First-principles data

compound  symmetry  method  shortest distance from Ce to its first shell of neighbours [Å]  longest distance from Ce to its first shell of neighbours [Å]
K₂CeAg₂S₄  C2/m  r2SCAN  2.763  2.789